Calculated properties

## BaSrSnGe [Amm2]
r2SCAN results
field gradient Vzz (Ba): 1.06 ×10²¹ V/m²
field gradient's asymmetry (Ba): 0.72
quadrupole coupling size (Ba): 6.02 MHz
highest NQR line (Ba): 3.26 MHz
field gradient Vzz (Sr): 2.89 ×10²¹ V/m²
field gradient's asymmetry (Sr): 0.98